Simulation summary

NiRhTe4 in C2/m by DFT-r2SCAN -> bulk modulus K 44 GPa
monoclinic Ca4FeNi2C5 in C2/m by r²SCAN+rVV10 -> bulk modulus K 84 GPa
SrNi4Sn2 in I4/mcm by DFT-r2SCAN -> bulk modulus K 111 GPa
trigonal CdHfN2 in P3m1 by DFT-r2SCAN -> bulk modulus K 181 GPa